formula	space group	theory	hole effective mass (harmonic mean over directions) [m_0]
Cs2PbZn2Se4	C2/m	BLYP	1.063